HSE06+D3(BJ) predicts that P2Se [P21/m] has a me* of 0.20 mₑ. DFT-HSE06 predicts that intermetallic RuRhAu2 [I-4m2] has a minimum optical phonon frequency ω_min at the Γ point (imaginary modes negative) of 129.0 cm⁻¹. DFT-r2SCAN predicts that AgInGa4TeS3Se4 [Cm] has a volume of 25.4 Å3/atom. DFT-HSE06 gives CHfSeZr [P-6m2] (in the HfZrCS lattice) a calculated VBM–CBM gap of 0.00 eV. DFT-r2SCAN gives the beryllium cadmium selenide BeCdSe2 [Cm] (under 1.5 GPa) an a of 12.96 Å, a lattice parameter b of 3.878 Å, a cell length c of 7.019 Å, a calculated density of 5.319 g cm⁻³, an average distance from each atom to its closest neighbor of 2.325 Å and a smallest first-neighbour distance of cadmium of 2.609 Å. rigid-ion Morse (force field) gives the lithium zinc scandium oxide LiZn2ScO4 [I-42m] a minimum optical phonon frequency ω_min at the Γ point (imaginary modes negative) of 175.6 cm⁻¹. MACE-MPA-0 (machine-learned potential) gives ScHf2N2 [Immm] a minimum optical phonon frequency ω_min at the Γ point (imaginary modes negative) of 129.0 cm⁻¹. r2SCAN+rVV10 gives CuLiP6Si4 [Cm] a volume of 18.2 Å3/atom.